Simulation summary

Within HSE, In3GaNAs3 in P1 is found to have a density of states within about 0.4 eV of the Fermi level of 0.052 states/eV per atom.
A neutral magnesium vacancy in SrMg2YAu4 in R-3m (32-atom simulation cell) was studied in r²SCAN, where its density of states within about 0.4 eV of the Fermi level equals 0.489 states/eV per atom.